## ZnMoO4 [P2/c]
r²SCAN results
percent change in lattice parameter a per 1% change in volume: 0.32
axial strain ε_b (%) at a volume strain of 1%: 0.50
percent change in lattice parameter c per 1% change in volume: 0.18

## BaSr5Te6 [C2/m, monoclinic]
r²SCAN+rVV10 results
percent change in lattice parameter a per 1% change in volume: 0.33
axial strain ε_b (%) at a volume strain of 1%: 0.34
percent change in lattice parameter c per 1% change in volume: 0.33

## HfPdGa [P-62c, hexagonal]
r²SCAN results
percent change in lattice parameter a per 1% change in volume: 0.29
percent change in lattice parameter c per 1% change in volume: 0.41

## ScB4 [P4/mbm, tetragonal]
r²SCAN results
percent change in lattice parameter a per 1% change in volume: 0.31
percent change in lattice parameter c per 1% change in volume: 0.38

## GaTaO4 (gallium tantalate) [Cmmm, orthorhombic]
r²SCAN results
percent change in lattice parameter a per 1% change in volume: 0.28
axial strain ε_b (%) at a volume strain of 1%: 0.59
percent change in lattice parameter c per 1% change in volume: 0.13

## Bi8Se9 [R-3m, rhombohedral]
r²SCAN+rVV10 results
percent change in lattice parameter a per 1% change in volume: 0.14
percent change in lattice parameter c per 1% change in volume: 0.72

## Nb3AlC2 [P6_3/mmc, hexagonal]
r²SCAN results
percent change in lattice parameter a per 1% change in volume: 0.32
percent change in lattice parameter c per 1% change in volume: 0.36

## Sr2MnGe2O7 [P-42_1m, tetragonal]
r²SCAN+U results
percent change in lattice parameter a per 1% change in volume: 0.32
percent change in lattice parameter c per 1% change in volume: 0.37

## RuAl6 [Cmcm]
r²SCAN results
percent change in lattice parameter a per 1% change in volume: 0.28
axial strain ε_b (%) at a volume strain of 1%: 0.33
percent change in lattice parameter c per 1% change in volume: 0.39

## B-V2O5 [C2/c]
r²SCAN results
percent change in lattice parameter a per 1% change in volume: 0.13
axial strain ε_b (%) at a volume strain of 1%: 0.26
percent change in lattice parameter c per 1% change in volume: 0.54

## ZnNi3O7 [R-3, rhombohedral]
r²SCAN+U results
percent change in lattice parameter a per 1% change in volume: 0.13
percent change in lattice parameter c per 1% change in volume: 0.74

## SrV2(P2O7)2 [P-1, triclinic]
r²SCAN+U results
percent change in lattice parameter a per 1% change in volume: 0.30
axial strain ε_b (%) at a volume strain of 1%: -0.01
percent change in lattice parameter c per 1% change in volume: 0.55

## Gd2Si2O7 [P21/c]
r²SCAN results
percent change in lattice parameter a per 1% change in volume: 0.27
axial strain ε_b (%) at a volume strain of 1%: 0.40
percent change in lattice parameter c per 1% change in volume: 0.44

## ψ-Au3In2
r²SCAN results
percent change in lattice parameter a per 1% change in volume: 0.29
percent change in lattice parameter c per 1% change in volume: 0.41

## LaCo2B2 [I4/mmm, tetragonal]
r²SCAN results
percent change in lattice parameter a per 1% change in volume: 0.25
percent change in lattice parameter c per 1% change in volume: 0.50

## Gd3BiO7 [Cmcm, orthorhombic]
r²SCAN results
percent change in lattice parameter a per 1% change in volume: 0.39
axial strain ε_b (%) at a volume strain of 1%: 0.32
percent change in lattice parameter c per 1% change in volume: 0.29